DFT results

1. silver(II) oxide (AgO) (P4₂/mmc), structure optimized with r2SCAN: r2SCAN+SOC + Boltzmann transport with a constant relaxation time (remark: the same calculation in r2SCAN missed its lab check on Hall coefficients for a constant mean free path) ordinary low-field Hall coefficient R_H for B ∥ a at 295 K (negative for electrons) -3.44 ×10⁻¹⁰ m³/C, ordinary Hall coefficient R_0 in the low-field limit (T = 295 K, H ∥ c, negative for electrons) 1.17 ×10⁻¹⁰ m³/C, orientationally averaged weak-field ordinary Hall coefficient at 295 K -1.90 ×10⁻¹⁰ m³/C
2. bare Ru(0001), (benzene)(1,3-cyclohexadiene)ruthenium adsorbed on a full inhibitor layer of butanethiol (bound by BuSH → C4H9S* + ½ H2; 5.7 per nm²), 1.57 nm² cell: rev-vdW-DF2//r2SCAN+rVV10 (remark: not checked against measurements) adsorption energy of the intact molecule, negative when bound -0.49 eV
3. Na5Sn2 (R-3m), r2SCAN structure: r2SCAN + Boltzmann transport with a constant mean free path (remark: not checked against measurements) transverse ordinary magnetoresistance Δρ/ρ_0 (three-axis mean, B × mean free path = 100 T·nm) 0.46 %, transverse ordinary magnetoresistance Δρ/ρ_0 (three-axis mean, B × mean free path = 1000 T·nm) 23 %, orbital magnetoresistance with field parallel to current (average of three axes, B times mean free path = 100 T nm) 0.28 %, orbital magnetoresistance with field parallel to current (average of three axes, B times mean free path = 1000 T nm) 15 %
4. InGaZnO4 (R3m) with H on 1.56% of the O sites (7.7×10²⁰ cm⁻³), crystal with Ga and Zn in separate layers, periodic array of neutral dopants, site beside 1 Ga and 3 Zn, at the undoped r2SCAN lattice, no spin-orbit coupling: TASK on r2SCAN geometries (remark: the same calculation in HSE06 missed its lab check) theoretical doping-induced change in the separation of the host-like conduction and valence band edges 0.103 eV
5. AlHMe2 adsorbed on α-quartz SiO2(0001) with 9.7 geminal silanols per nm², molecularly adsorbed at 0.70 per nm²: RPBE-D3//r2SCAN+rVV10 (remark: the same calculation in r2SCAN+rVV10 missed its lab check; counts from the monomer, though the vapour can be largely dimers) adsorption energy E_ads (negative = exothermic) -0.91 eV
6. amorphous In-Ga-Zn oxide (In:Ga:Zn = 1:3:6), O atom (neighbours Ga at 1.88 Å (which has 4 O), Zn at 1.93 Å (4 O), Zn at 1.95 Å (4 O), In at 2.63 Å (4 O); 3.05 Å from the defect) at an O vacancy (charge +1; the missing O was bonded to 1 In and 2 Zn; nearest metals In at 2.0 Å, Zn at 2.5 Å, Zn at 2.9 Å, Zn at 2.9 Å and Zn at 3.0 Å): r2SCAN meta-GGA (remark: a learned potential made the glass; it may ionize in a larger cell; this form is never the stable one in HSE06) s-projected atomic spin population (PAW sphere) 0.007 electrons, p spin population ρ_p inside the atom's PAW sphere 0.037 electrons
7. Si(100)-(2×1), with one OH and one H on each dimer, and every OH on the same side of the row, reaction O-H* + HfCl4 → O-HfCl3* + HCl, 1.18 nm² cell: optB88-vdW//r2SCAN+rVV10 (remark: not checked against measurements) E(adsorbed products) − E(separated reactants) -0.74 eV, ΔE, separated reactants → separated products -0.55 eV, by-product desorption energy 0.18 eV
8. the gas-phase dissociation NbFCl → NbF + Cl: CCSD(T)//ωB97X-D3(BJ) (remark: not checked against measurements) dissociation energy at 0 K 5.19 eV